crystal & system & method & remark & result \\
\hline
amorphous In$_{2}$O$_{3}$ (a-In$_{2}$O$_{3}$) & O vacancy with one H 3.3 Å away (charge 0; as H on metal; the missing O was bonded to 3 In; the metals nearest to the vacant site are In at 1.6 Å, In at 2.1 Å, In at 2.4 Å, In at 3.1 Å and In at 3.8 Å) & LAK on r²SCAN geometries & not checked against measurements; a learned potential made the glass; this form is never the stable one in HSE06 & standard deviation of the whole ESR pattern from In, Ga and H hyperfine splittings 206.0 mT; standard deviation of the whole ESR pattern from In, Ga and H hyperfine splittings (without the nucleus that adds most) 128.3 mT; participation ratio of the spin (as a share of a cell of about 180 atoms) 0.059 \\
non-crystalline Ga-Zn oxide of metal composition Ga:Zn = 2:1 & O vacancy holding one H (charge 0; as H on metal; the missing O was bonded to 2 Ga and 1 Zn; nearest metals Ga at 1.8 Å, Ga at 1.8 Å, Zn at 2.2 Å, Ga at 3.0 Å and Zn at 3.1 Å) & HSE06 on r²SCAN geometries & not checked against measurements; a learned potential made the glass; this form is never the stable one in HSE06 & standard deviation of the whole ESR pattern from In, Ga and H hyperfine splittings 168.0 mT; standard deviation of the whole ESR pattern from In, Ga and H hyperfine splittings (without the nucleus that adds most) 2.6 mT; participation ratio of the spin (as a share of a cell of about 170 atoms) 0.019 \\